First-principles data

When TeS2 in C2 (+4.5% shear strain between [001] and [010]) is calculated with HSE06+D3 (remark: without LO-TO splitting), the highest zone-center phonon frequency is 462 cm-1. We ran DFT (r2SCAN) on Ti2Ir2BiSb in P-4m2 (remark: without LO-TO splitting) and found that its highest zone-center phonon frequency is 269 cm-1. We ran hybrid DFT (HSE06) on AlAg2LaMg in #119 (using the MgLaCu2Al cell parameters) (remark: without LO-TO splitting) and found that its highest zone-center phonon frequency is 314 cm-1. When MoTiTa2P4 in #25 is calculated with DFT-PBEsol (remark: without LO-TO splitting), the highest zone-center phonon frequency is 399 cm-1.